According to r2SCAN with a full core hole, an O atom (neighbours Ga at 1.85 Å (which has 4 O), Zn at 2.00 Å (3 O), In at 2.05 Å (5 O), Zn at 2.42 Å (6 O); 2.78 Å from the defect) at an O vacancy (charge 0; the missing O was bonded to 1 In and 2 Zn; nearest metals Zn at 1.7 Å, Zn at 1.8 Å, In at 1.8 Å, In at 3.2 Å and Ga at 3.5 Å) in amorphous InGaZnO_x (In/Ga/Zn molar ratio 3/1/2) (1 eV broadening, energy scale calibrated to ZnO's measured peak) (remark: such values missed their lab check; a learned potential made the glass) has an E_peak (O K-edge XAS, peak 5 of 5) of 545.2 eV. At the r2SCAN with half a core hole level, an O atom (neighbours Ga at 1.84 Å (which has 4 O), In at 2.12 Å (4 O), In at 2.16 Å (5 O)) in melt-quenched amorphous InGaZnO4 (quench rate 270 K/ps) (defect-free, quenched sample 7, 1 eV broadening, energy scale calibrated to ZnO's measured peak) (remark: such values missed their lab check; a learned potential made the glass) shows an E_peak (O K-edge XAS, peak 5 of 5) of 546.5 eV. At the r2SCAN with half a core hole level, an O atom (neighbours Zn at 1.92 Å (which has 4 O), Zn at 1.95 Å (4 O), In at 2.09 Å (6 O); 3.96 Å from the defect) at an O vacancy (charge 0; the missing O was bonded to 2 In and 2 Zn; nearest metals In at 1.5 Å, Zn at 1.9 Å, In at 2.6 Å, Zn at 3.0 Å and Zn at 3.0 Å) in amorphous In-Zn-O with In:Zn = 1:2 (1 eV broadening, energy scale calibrated to ZnO's measured peak) (remark: such values missed their lab check; a learned potential made the glass) shows an E_peak (O K-edge XAS, peak 5 of 5) of 543.5 eV. According to r2SCAN with half a core hole, an O atom (neighbours Zn at 1.87 Å (which has 4 O), Zn at 1.95 Å (4 O), In at 2.03 Å (5 O)) in amorphous In-Zn-O with In:Zn = 1:1 (defect-free, quenched sample 5, 1 eV broadening, energy scale calibrated to ZnO's measured peak) (remark: such values missed their lab check; a learned potential made the glass) has an E_peak (O K-edge XAS, peak 5 of 5) of 544.6 eV. At the r2SCAN with half a core hole level, an O atom (neighbours Zn at 1.91 Å (which has 4 O), In at 2.06 Å (5 O), In at 2.14 Å (4 O); 3.15 Å from the defect) at an O vacancy (charge 0; the missing O was bonded to 1 In and 3 Zn; nearest metals In at 1.4 Å, Zn at 1.9 Å, Zn at 2.0 Å, Zn at 2.2 Å and Zn at 3.2 Å) in amorphous In-Ga-Zn oxide (In:Ga:Zn = 2:1:3) (1 eV broadening, energy scale calibrated to ZnO's measured peak) (remark: such values missed their lab check; a learned potential made the glass) shows an E_peak (O K-edge XAS, peak 5 of 5) of 544.1 eV.